Computed values

At the DFT (r2SCAN) level, Hg2As3Br (space group C2/c) shows a volume of 26 Å³ per atom. At the r2SCAN+rVV10 level, the (112) tetragonal ZnCs3Br5 surface (space group No. 140) shows a surface energy of 0.2 J/m². At the BEEF-vdW, on RPBE's structures level, the (221) orthorhombic RuMo2B2 surface (space group No. 58) shows an adsorption energy of H by BEEF-vdW of -0.72 eV. According to DFT (r2SCAN), the cadmium interstitial (Cd_{i}) in tetragonal Ru2Ge3 (remark: may include the filling of a band) has a binding energy of one added Cd atom of -3.44 eV.